{"formula": "aqueous Ge-Si scission with OH⁻ as the etching species (Ge(SiH3)2F-SiH3 cluster for SiGe)", "case": "3 added explicit waters, c(etchant) = 1 mol/L, along the associative path", "xc": "PBE0-D3(BJ)/SMD//B3LYP-D4", "remark": "this method missed its lab check; the change with temperature is unreliable; ωB97M-V's barriers for Ge and SiGe are far above those from measured etch rates", "log10 of the Eyring rate per bond in s⁻¹ (80 °C, 1 mol/L of etchant)": -3.2}
{"formula": "Sn at the Σ11 symmetric tilt grain boundary of bcc Mo with boundary plane (113) and tilt axis [1-10]", "case": "energetically preferred site, 0.99 nm² of boundary area per solute atom", "xc": "r2SCAN meta-GGA", "shortest Sn-Mo distance from the solute [Å]": 2.80, "Bader charge of the Sn solute [e]": -0.06, "Voronoi volume of the Sn solute [Å³]": 20.7}